We ran Boltzmann equation in PET-MAD, on a structure that the potential relaxed and DFT didn't on Ba2CdP2 in Ibam (temperature: 300) and found that its relative coherence contribution to the lattice thermal conductivity at 300 K (BTE, machine-learned potential) is 12 %, its 4ph share of the total scattering rate of heat-carrying phonons at 300 K (phonon BTE with an ML potential) is 11 % and its Λ$_{50}$ at 300 K (phonon BTE, MLIP) is 12.3 nm.
When LiNbO3-type zinc metatitanate in #161 is calculated with r2SCAN, the mean atomic volume is 10.2 Å^3/atom.
When Ba$_{2}$Hg$_{2}$InSn in #187 is calculated with r2SCAN, the mean atomic volume is 34.0 Å^3/atom.
When YBi$_{2}$S$_{4}$Br in #12 is calculated with HSE06, the theoretical E$_{gap}$ is 2.45 eV.